Computed values

crystal, symmetry, system, theory, computed widest gap near the Fermi level [eV], computed gap between filled and empty levels [eV], expt.
diamond cubic silicon, "Fd-3m, #227", -, evGW0@PBEsol, 0.933, 0.933, band gap = 1.11 eV (cubic)
YSc5InN7, "Cm, #8", "neutral yttrium on the scandium site (site 3 of 5), calculated in a cell of 28 atoms", r2SCAN+D3(BJ)-ATM, 0.990, 0.990, -
calcium zirconium oxide, "R-3, #148", -, r2SCAN+D3(BJ), 5.404, 5.404, -
InGaSeTe, R3m, -, HSE06+D3(BJ), 0.637, 0.637, -